Computed values

## Ga-Zn-O in the amorphous phase (Ga:Zn at. ratio 2:1), O atom (bonded to 2 Ga and 1 Zn; 2.91 Å from the defect) at an O vacancy (charge 0; the missing O was bonded to 3 Ga; nearest metals Ga at 1.6 Å, Ga at 1.7 Å, Zn at 3.4 Å, Zn at 3.4 Å and Ga at 3.5 Å)
LAK on r2SCAN geometries results
remark: such values missed their lab check; a learned potential made the glass; includes a lasting rearrangement of the glass
¹⁷O quadrupolar coupling constant C_Q: -4.44 MHz